MgYAu2 in P63/mmc, Cd substituting for Mg, 1 in 8
functional: r2SCAN meta-GGA
ΔE_sub: 0.38 eV

Hf2C in Fd-3m, #227
functional: HSE06 hybrid DFT
computed energy gap: 0.00 eV

ZrIr2Zn in Fm-3m, #225, (110) face, 8.9 Å slab
functional: r2SCAN meta-GGA
work function Φ: 4.38 eV

CuCrS2 in R3m, (11-20) surface, 3.5 Å film
functional: WC
work function Φ: 4.86 eV

ordered Ga0.4Al0.6Sb in I-4m2, #119, neutral antimony self-interstitial, supercell size: 30 atoms, reference: pure elements
functional: HSE06 hybrid DFT
remark: doubtful: it includes the strain energy of another functional's geometry
formation energy E_f: 3.81 eV

YSc5InN7 in R3m
functional: r2SCAN meta-GGA
unit-cell edge length a: 3.246 Å
c: 55.27 Å

rutile VO2, (110) face, 12.8 Å slab
functional: GGA-PBEsol
computed energy gap: 0.00 eV
expt.: bulk VO2 (P21/c): band gap 0.6 eV (298 K)

HfMn4As2 in P42/mnm, (001) surface, 9.4 Å film
functional: GGA-PBEsol
remark: doubtful
nearest-neighbor distance averaged over all atoms: 2.414 Å
film thickness (nucleus to nucleus): 8.142 Å
shortest interatomic distance: 2.290 Å

MnZnF4 in Pnc2, #30
functional: LDA+U
remark: not the ground state
max. atomic spin moment m_s: 4.673 μB

SrNiSi2 in R3m, neutral H interstitial, 32-atom cell, from the pure elements
functional: BEEF-vdW
remark: doubtful: it includes the strain energy of another functional's geometry
formation energy E_f: -0.12 eV

AgAl6 in I4/mmm, #139, neutral missing aluminum atom (site 3 of 3), 35-site supercell
functional: r2SCAN meta-GGA
average outward displacement of the defect's nearest neighbors: -0.043 Å
largest atomic shift in the host crystal: 0.078 Å

Sr2CuNi3Sb4 in C222, Co substituting for Ni (5-fold site), 1 in 9
functional: DFT-LDA
remark: doubtful: it includes the strain energy of another functional's geometry
ΔE_sub: 0.37 eV

Ta2WAu in Ama2, #40
functional: HSE06 hybrid DFT
remark: doubtful: it includes the strain energy of another functional's geometry
formation energy from the elements: 0.11 eV per atom

CrFe2Pt9 in P4/mmm, #123
functional: r2SCAN meta-GGA
magnetic moment per atom: 1.09 μB per atom

Ga-III in I4/mmm, (100) surface, 11.2 Å film
functional: GGA-PBEsol
remark: doubtful
mean density of states in a window of roughly ±0.2 eV centred on E_F: 0.441 states/eV per atom

Cs5HBr4 in I4/mmm
functional: HISS+SOC
electron effective mass m*: 0.53 m_e

β-Ta2N, chromium substitutional on tantalum, on 1 of 18 sublattice sites
functional: vdW-DF-cx
mean density of states in a window of roughly ±0.4 eV centred on E_F: 0.433 states/eV per atom
DOS spin polarization near E_F: 9.17 %
net magnetic moment of the simulation cell (spin only): 1.274 μB
max. atomic spin moment m_s: 1.268 μB

Ta3CrAl2C2 in P3m1
functional: HISS
mean density of states in a window of roughly ±0.4 eV centred on E_F: 0.246 states/eV per atom

stannite Cu2ZnGeSe4 in I-42m, Co substituting for Ge, 1 in 4
functional: DFT-LDA
remark: doubtful: the moment doesn't fit the electron count, so bands are partly filled on this k-mesh
net magnetic moment of the simulation cell (spin only): 2.125 μB
max. atomic spin moment m_s: 1.683 μB

ZnPVO5 in C2/c, #15, neutral phosphorus on the vanadium site, 32-site supercell
functional: r2SCAN meta-GGA
net magnetic moment of the simulation cell (spin only): 6 μB
max. atomic spin moment m_s: 1.622 μB

Mn6B2Si in Immm, #71, nickel substitutional on manganese (3-fold site), on 1 of 24 sublattice sites
functional: SevenNet-l3i5 (machine-learned potential)
ΔE_sub: 0.17 eV

Hf3TiIn in Cmcm, #63, (110) face, 8.1 Å slab
functional: HSE06 hybrid DFT
work function Φ: 3.75 eV

MgSeO4 in Pnma, #62, hydrogen substitutional on oxygen (site 3 of 3), on 1 of 32 sublattice sites
functional: HSE06 hybrid DFT
unit-cell edge length a: 9.151 Å
lattice parameter b: 6.675 Å
c: 4.965 Å
average distance from the dopant atom to the nearest neighboring atom: 1.497 Å
ΔV/V (per-atom volumes): 0.166 %

Mg5ZnGa6 in Immm, #71, (001) face, 12.7 Å slab
functional: N12
remark: doubtful
work function Φ: 3.59 eV